Computed values

Al2SnSi3O11 (P1)
functional: SCAN+rVV10
remark: doubtful: the cell and its end members may not have kept one structure
formation energy referenced to the P1̄ phases of Al₂Si₄O₁₁ and Al₂Sn₄O₁₁: 78.76 meV per atom